- orthorhombic HfO8SiTi2 in Pmmm, orthorhombic, at the lattice parameters of HfTi2GeO8: optB88-vdW+U calculated band gap 1.65 eV